freestanding HfO₂ membrane with (111) faces and 5 cation layers, derived from the polar oIII polymorph (Pca2_1), polar axis: c, biaxial strain: -1.5%, adsorbates: none / r²SCAN+rVV10 (remark: not checked against measurements) / mean cation–O bond length for 2-coordinate O on the negatively polarized surface 1.98 angstrom / mean Bader charge on O atoms coordinated to 2 cations on the negatively poled surface -1.25 e / mean cation–O bond length for 3-coordinate O on the negatively polarized surface 2.11 angstrom / mean Bader charge on O atoms coordinated to 3 cations on the negatively poled surface -1.33 e / mean cation–O bond length for 4-coordinate O on the negatively polarized surface 2.18 angstrom / mean Bader charge on O atoms coordinated to 4 cations on the negatively poled surface -1.33 e
freestanding Hf₀.₅Zr₀.₅O₂ membrane with (001) faces and 4 cation layers, derived from the polar oIII polymorph (Pca2_1), bulk P ∥ c, alternating Hf/Zr planes, unpassivated, faces labeled by P as cut / r²SCAN+rVV10 (remark: not checked against measurements; the film left that phase as it relaxed, and what it became depends on the search) / mean bond distance from O to its 2 nearest-neighbor cations at the surface the polarization points toward 2.03 angstrom / average Bader charge on O atoms bonded to 2 cations at the positively polarized surface -1.28 e / mean bond distance from O to its 3 nearest-neighbor cations at the surface the polarization points toward 2.06 angstrom / average Bader charge on O atoms bonded to 3 cations at the positively polarized surface -1.28 e / mean bond distance from O to its 4 nearest-neighbor cations at the surface the polarization points toward 2.24 angstrom / average Bader charge on O atoms bonded to 4 cations at the positively polarized surface -1.37 e
freestanding ZrO₂ membrane with (101) faces and 8 cation layers, derived from the polar oIII polymorph (Pca2_1), 1×2 slab, polar c axis, OH⁻ and H⁺ adsorbed on the positive and negative faces respectively, 3 of each per 74 Å² cell / r²SCAN+rVV10 (remark: not checked against measurements) / mean bond distance from O to its 2 nearest-neighbor cations at the surface the polarization points toward 2.06 angstrom / average Bader charge on O atoms bonded to 2 cations at the positively polarized surface -1.31 e / mean bond distance from O to its 3 nearest-neighbor cations at the surface the polarization points toward 2.18 angstrom / average Bader charge on O atoms bonded to 3 cations at the positively polarized surface -1.32 e / mean metal–OH distance for OH bonded to 2 metal atoms at the positive polar face 2.26 angstrom / mean atoms-in-molecules (AIM) charge of OH shared by 2 cations on the positively poled face -0.72 e
substrate-free TiO₂ film (tetragonal rutile, P42/mnm) with (110) orientation and 4 layers of cations, 2×1 surface unit cell, area 38 Å², H₂O adsorbed on both sides, 2 on each / r²SCAN+rVV10 (remark: not checked against measurements) / average bond length of 2-fold coordinated surface O 1.86 angstrom / mean net Bader charge of surface O coordinated to 2 metal atoms -1.11 e / average bond length of 3-fold coordinated surface O 1.97 angstrom / mean net Bader charge of surface O coordinated to 3 metal atoms -1.20 e / mean H₂O–cation bond distance for surface H₂O with 1 cation neighbour 2.28 angstrom / average Bader charge on surface H₂O species coordinated to 1 metal atom 0.03 e